Computed values

When D022 TaGa₃ (r2SCAN structure) is calculated with r2SCAN with spin–orbit coupling + Boltzmann transport with a constant mean free path (remark: not checked against measurements), the orbital magnetoresistance with the field perpendicular to the current (three-axis average, field × mean free path = 100 T nm) is 3.5 %, the orbital magnetoresistance with the field perpendicular to the current (three-axis average, field × mean free path = 1000 T nm) is 120 %, the orbital LMR at B × MFP = 100 T nm (mean of three axes) is 1.2 % and the orbital LMR at B × MFP = 1000 T nm (mean of three axes) is 16 %.
We ran r2SCAN with spin–orbit coupling + Boltzmann transport with a constant mean free path on Lu5 Tl3 in P6₃/mcm (r2SCAN structure) (remark: not checked against measurements) and found that its orbital magnetoresistance with the field perpendicular to the current (three-axis average, field × mean free path = 100 T nm) is 3.4 %, its orbital magnetoresistance with the field perpendicular to the current (three-axis average, field × mean free path = 1000 T nm) is 96 %, its orbital LMR at B × MFP = 100 T nm (mean of three axes) is 1.4 % and its orbital LMR at B × MFP = 1000 T nm (mean of three axes) is 26 %.
We ran HSE06 + Boltzmann transport with a constant mean free path on Li2PtSb in F-43m (r2SCAN structure) (remark: not checked against measurements) and found that its orbital magnetoresistance with the field perpendicular to the current (three-axis average, field × mean free path = 100 T nm) is 0.53 %, its orbital magnetoresistance with the field perpendicular to the current (three-axis average, field × mean free path = 1000 T nm) is 18 %, its orbital LMR at B × MFP = 100 T nm (mean of three axes) is 0.53 % and its orbital LMR at B × MFP = 1000 T nm (mean of three axes) is 16 %.
When Be2 Zr1 in P6/mmm (r2SCAN structure) is calculated with r2SCAN with spin–orbit coupling + Boltzmann transport with a constant mean free path (remark: not checked against measurements; the lattice has imaginary phonons at 295 K in one or more functionals), the orbital magnetoresistance with the field perpendicular to the current (three-axis average, field × mean free path = 100 T nm) is 0.27 %, the orbital magnetoresistance with the field perpendicular to the current (three-axis average, field × mean free path = 1000 T nm) is 12 %, the orbital LMR at B × MFP = 100 T nm (mean of three axes) is 0.099 % and the orbital LMR at B × MFP = 1000 T nm (mean of three axes) is 4.2 %.
When Bi1 O4 Pd2 in P1̄ (r2SCAN structure, axes a < b < c) is calculated with r2SCAN + Boltzmann transport with a constant mean free path (remark: not checked against measurements; it has a gap, or nearly one, in some functional, so may be no metal), the orbital magnetoresistance with the field perpendicular to the current (three-axis average, field × mean free path = 100 T nm) is 1.6 %, the orbital magnetoresistance with the field perpendicular to the current (three-axis average, field × mean free path = 1000 T nm) is 51 %, the orbital LMR at B × MFP = 100 T nm (mean of three axes) is 0.90 % and the orbital LMR at B × MFP = 1000 T nm (mean of three axes) is 22 %.
We ran PBEsol + Boltzmann transport with a constant mean free path on B4 Co2 Mo1 in Immm (r2SCAN structure, axes a < b < c) (remark: not checked against measurements) and found that its orbital magnetoresistance with the field perpendicular to the current (three-axis average, field × mean free path = 100 T nm) is 0.85 %, its orbital magnetoresistance with the field perpendicular to the current (three-axis average, field × mean free path = 1000 T nm) is 25 %, its orbital LMR at B × MFP = 100 T nm (mean of three axes) is 0.34 % and its orbital LMR at B × MFP = 1000 T nm (mean of three axes) is 11 %.
When Rh5Si3 in Pbam (r2SCAN structure, axes c < a < b) is calculated with PBEsol + Boltzmann transport with a constant mean free path (remark: not checked against measurements), the orbital magnetoresistance with the field perpendicular to the current (three-axis average, field × mean free path = 100 T nm) is 2.8 %, the orbital magnetoresistance with the field perpendicular to the current (three-axis average, field × mean free path = 1000 T nm) is 60 %, the orbital LMR at B × MFP = 100 T nm (mean of three axes) is 1.2 % and the orbital LMR at B × MFP = 1000 T nm (mean of three axes) is 25 %.
We ran LAK + Boltzmann transport with a constant mean free path on Mg1 Pt1 Sr1 in Pnma (r2SCAN structure, axes b < a < c) (remark: not checked against measurements) and found that its orbital magnetoresistance with the field perpendicular to the current (three-axis average, field × mean free path = 100 T nm) is 2.3 %, its orbital magnetoresistance with the field perpendicular to the current (three-axis average, field × mean free path = 1000 T nm) is 51 %, its orbital LMR at B × MFP = 100 T nm (mean of three axes) is 0.88 % and its orbital LMR at B × MFP = 1000 T nm (mean of three axes) is 12 %.
When Au1 Sc1 Si1 in P6̄m2 (r2SCAN structure) is calculated with r2SCAN + Boltzmann transport with a constant mean free path (remark: not checked against measurements), the orbital magnetoresistance with the field perpendicular to the current (three-axis average, field × mean free path = 100 T nm) is 1.1 %, the orbital magnetoresistance with the field perpendicular to the current (three-axis average, field × mean free path = 1000 T nm) is 85 %, the orbital LMR at B × MFP = 100 T nm (mean of three axes) is 0.074 % and the orbital LMR at B × MFP = 1000 T nm (mean of three axes) is 1.7 %.
We ran r2SCAN with spin–orbit coupling + Boltzmann transport with a constant mean free path on L21 YAg₂In (r2SCAN structure) (remark: not checked against measurements) and found that its orbital magnetoresistance with the field perpendicular to the current (three-axis average, field × mean free path = 100 T nm) is 1.4 %, its orbital magnetoresistance with the field perpendicular to the current (three-axis average, field × mean free path = 1000 T nm) is 52 %, its orbital LMR at B × MFP = 100 T nm (mean of three axes) is 0.73 % and its orbital LMR at B × MFP = 1000 T nm (mean of three axes) is 17 %.
We ran PBEsol + Boltzmann transport with a constant mean free path on CaAl2Si2 in P-3m1 (r2SCAN structure) (remark: not checked against measurements) and found that its orbital magnetoresistance with the field perpendicular to the current (three-axis average, field × mean free path = 100 T nm) is 2.6 %, its orbital magnetoresistance with the field perpendicular to the current (three-axis average, field × mean free path = 1000 T nm) is 85 %, its orbital LMR at B × MFP = 100 T nm (mean of three axes) is 0.79 % and its orbital LMR at B × MFP = 1000 T nm (mean of three axes) is 13 %.
When Ag1 O1 in P4₂/mmc (r2SCAN structure) is calculated with HSE06 + Boltzmann transport with a constant mean free path (remark: not checked against measurements), the orbital magnetoresistance with the field perpendicular to the current (three-axis average, field × mean free path = 100 T nm) is 0.61 %, the orbital magnetoresistance with the field perpendicular to the current (three-axis average, field × mean free path = 1000 T nm) is 20 %, the orbital LMR at B × MFP = 100 T nm (mean of three axes) is 0.20 % and the orbital LMR at B × MFP = 1000 T nm (mean of three axes) is 6.8 %.